When SnSi2GeO8 in P1 is calculated with WC (remark: doubtful: it includes the strain energy of another functional's geometry), the ΔE_mix vs. C2 SnSi3O8 and C2 SnGe3O8 is 3.426 meV/atom.
When SnSiGe2O8 in C2 is calculated with WC (remark: doubtful: it includes the strain energy of another functional's geometry), the ΔE_mix vs. C2 SnSi3O8 and C2 SnGe3O8 is 5.692 meV/atom.